We ran r2SCAN+rVV10 on a neutral vacancy on the Fr sublattice (VFr) in tetragonal PtFr2H4 (I4/mmm, tetragonal) (28-atom simulation cell, with respect to the elemental phases) and found that its formation energy is 4.13 eV.